Task: estimate the PBE result for the (001) surface plane of B1 aluminium arsenide (15.8 Å thick film).
Answer: workfunction 4.61 eV

Q: What does PBE+D3(BJ) give for a freestanding sheet of Sn<sub>3</sub>TiSe<sub>8</sub> (P2/m) (thickness 1 layer) (remark: doubtful)?
A: The workfunction is 5.88 eV.

Q: What does r2SCAN give for the (100) surface plane of CaN<sub>2</sub> (calcium pernitride) (I4/mmm) (7.1 Å thick film)?
A: The workfunction is 2.43 eV.

Task: estimate the LDA result for the (100) surface of CoNi2Si6 (I4/mmm) (7.6 Å film).
Answer: workfunction 5.12 eV

Task: estimate the r2SCAN result for the (100) surface plane of tetragonal caesium superoxide (8.9 Å thick film).
Answer: workfunction 3.71 eV

Q: What does LDA give for the (0001) surface plane of Ag<sub>3</sub>Zn (P6<sub>3</sub>/mmc) (11.6 Å thick film)?
A: The workfunction is 5.01 eV.

Q: What does PBEsol give for the (0001) surface plane of Sn<sub>2</sub>Cr (P6<sub>4</sub>22) (7.4 Å thick film)?
A: The workfunction is 4.19 eV.

Q: What does PBE+D3(BJ) give for the (11-20) surface plane of Al<sub>2</sub>NP (R-3m) (9.4 Å thick film) (remark: doubtful)?
A: The workfunction is 4.54 eV.

Task: estimate the LDA result for the (001) surface of IrO2 (P42/mnm) (7.9 Å film).
Answer: workfunction 4.84 eV

Task: estimate the rev-vdW-DF2 result for a freestanding sheet of 4Hb-tantalum(IV) selenide (P6<sub>3</sub>/mmc) (4-layer-thick film) (remark: doubtful).
Answer: workfunction 5.61 eV

Task: estimate the PBEsol result for a (100) slab of CuAl (roughly 11 Å in thickness, outermost Al sites occupied by Ti).
Answer: workfunction 4.14 eV

Task: estimate the r²SCAN+rVV10 result for the (100) surface plane of RuCuBaAs<sub>2</sub> (I-4m2) (6.2 Å thick film).
Answer: workfunction 3.25 eV

Q: What does r²SCAN+rVV10 give for a (100) film of AlSb (about 14 Å thick, with As for the outermost Sb)?
A: The workfunction is 4.35 eV.

Q: What does PBE give for the (100) surface plane of Ga<sub>3</sub>Zr (I4/mmm) (9.7 Å thick film)?
A: The workfunction is 4.26 eV.

Task: estimate the PBEsol result for the (11-20) surface plane of ScY (P-6m2) (3.4 Å thick film).
Answer: workfunction 2.84 eV

Task: estimate the PBEsol result for a sheet of HfTaSe4.
Answer: workfunction 4.88 eV